Simulation summary

At the optB88-vdW level, HfFe₄Si₃ [P4/mmm] (-3% isotropic strain within the (001) plane) shows a lowest optical phonon frequency at Γ (imaginary shown as negative) of 159.8 cm⁻¹.